Computed values

DFT (r2SCAN) run on MoRu (P-3m1, no. 164) finished: average volume per atom = 15 Å^3/atom
HSEsol run on O6TeW (P3, no. 143) (remark: doubtful: it includes the strain energy of another functional's geometry) finished: configurational energy (R-3 ordering taken as zero) = -0.896 meV per atom